{"formula": "HfTe", "sg": "P-6m2, hexagonal", "case": "at 4 GPa", "xc": "LAK", "N(E) within ~0.2 eV of EF [states/eV per atom]": 0.103}
{"formula": "TiMo2Nb3C3", "sg": "R3", "xc": "r2SCAN meta-GGA", "N(E) within ~0.2 eV of EF [states/eV per atom]": 0.445}